Simulation summary

Q: What does r²SCAN give for Nb36PtSi23 in Pmm2?
A: The compression modulus is 205 GPa.

Task: estimate the r²SCAN result for Mg3Au2In in Pmc2_1.
Answer: compression modulus 66 GPa